## β-Si₃N₄, magnesium dopant on a silicon site, charge -2
DFT (r2SCAN) results
average Bader charge of 4 N atoms 1.9 Å from the defect center: -2.29 e
average Bader charge of 2 Si atoms 2.9 Å from the defect center: 3.09 e
average Bader charge of 3 Si atoms 3.0 Å from the defect center: 3.08 e
Bader effective charge of an individual N atom at a distance of 3.0 Å from the defect center: -2.32 e
average Bader charge of 3 Si atoms 3.1 Å from the defect center: 3.08 e
Bader effective charge of an individual N atom at a distance of 3.3 Å from the defect center: -2.32 e

## amorphous SiO2 with 4.1 OH per nm², N atom (bonded to 2 C and Hf; one of 3 alike) of intact adsorbed Hf(NEtMe)4, coverage 0.69 per nm²
r2SCAN on r2SCAN+rVV10 geometries results
remark: one small patch, and a learned potential made the glass; the surface is metastable, as it has a lower form; at best metastable, as a reacted form is lower
ground-state Bader charge of N: -1.27 e
net Bader charge of the core-ionized nitrogen atom, core-hole charge included: -1.20 e
extra electrons in the adsorbate's Bader volumes with the core hole relative to the ground state (overestimate of charge transfer): 0.08
initial-state N 1s CLS range over like atoms (max − min): 0.43 eV